First-principles data

DFT-HSE06 run on O vacancy holding one H in amorphous In-Zn oxide (In:Zn = 1:1), averaged across sites (remark: a learned potential made the glass; not checked against measurements; leaves out levels buried in the valence band, so may be too shallow; some of its traps are shallow in r2SCAN, and may ionise in a larger cell) finished: occupied KS defect level relative to the CBM, charge state -1 = -0.40 eV
HISS run on O vacancy in amorphous In–Zn–O with a cation ratio In:Zn of 1:3, averaged across sites (remark: a learned potential made the glass; leaves out levels buried in the valence band, so may be too shallow; some of its traps are shallow in r2SCAN, and may ionise in a larger cell) finished: occupied KS defect level relative to the CBM, charge state 0 = -1.28 eV
DFT-r2SCAN run on O vacancy in amorphous In–Ga–Zn–O with a cation ratio In:Ga:Zn of 2:1:2, averaged across sites (remark: a learned potential made the glass; probably too shallow; leaves out levels buried in the valence band, so may be too shallow; some of its traps are shallow in r2SCAN, and may ionise in a larger cell) finished: occupied KS defect level relative to the CBM, charge state 0 = -0.61 eV
DD-PBE0 run on oxygen vacancy in amorphous InGaZnO₄ (cooling rate 3 K/ps), averaged across sites (remark: a learned potential made the glass; may be too deep; leaves out levels buried in the valence band, so may be too shallow; some of its traps are shallow in r2SCAN, and may ionise in a larger cell) finished: occupied KS defect level relative to the CBM, charge state 0 = -2.31 eV
DFT-HSE06 run on O vacancy in amorphous In–Zn–O with a cation ratio In:Zn of 1:2, average of 4 sites, O surrounded by 1 In + 3 Zn (remark: a learned potential made the glass; probably too shallow; leaves out levels buried in the valence band; some of its traps are shallow in r2SCAN, and may ionise in a larger cell) finished: occupied KS defect level relative to the CBM, charge state 0 = -0.94 eV
DFT-r2SCAN run on H interstitial in amorphous Ga-Zn-O (Ga:Zn = 1:2), averaged across sites (remark: a learned potential made the glass; not checked against measurements; leaves out levels buried in the valence band, so may be too shallow; some of its traps are shallow in r2SCAN, and may ionise in a larger cell) finished: filled Kohn-Sham defect level relative to the conduction band minimum (charge -1, as a hydroxyl beside two trapped electrons) = -0.51 eV
DFT-HSE06 run on O vacancy in amorphous In–Ga–O with a cation ratio In:Ga of 2:1, average of 3 sites, O surrounded by 3 In + 1 Ga (remark: a learned potential made the glass; probably too shallow; leaves out levels buried in the valence band; some of its traps are shallow in r2SCAN, and may ionise in a larger cell) finished: occupied KS defect level relative to the CBM, charge state 0 = -0.55 eV
HISS run on H interstitial in amorphous In-Ga-O (In:Ga = 1:5), averaged across sites (remark: a learned potential made the glass; not checked against measurements; leaves out levels buried in the valence band, so may be too shallow; some of its traps are shallow in r2SCAN, and may ionise in a larger cell) finished: filled Kohn-Sham defect level relative to the conduction band minimum (charge -1, as a hydroxyl beside two trapped electrons) = -2.23 eV
DFT-HSE06 run on interstitial H in amorphous In-Ga-Zn oxide (In:Ga:Zn = 4:2:3), mean over sites (remark: a learned potential made the glass; not checked against measurements; leaves out levels buried in the valence band, so may be too shallow; some of its traps are shallow in r2SCAN, and may ionise in a larger cell) finished: filled Kohn-Sham defect level relative to the conduction band minimum (charge -1, as a hydroxyl beside two trapped electrons) = -0.70 eV
DFT-HSE06 run on an O vacancy holding one H in amorphous In-Ga-Zn oxide (In:Ga:Zn = 3:2:1), mean over sites (remark: a learned potential made the glass; not checked against measurements; leaves out levels buried in the valence band, so may be too shallow; some of its traps are shallow in r2SCAN, and may ionise in a larger cell) finished: occupied KS defect level relative to the CBM, charge state -1 = -0.75 eV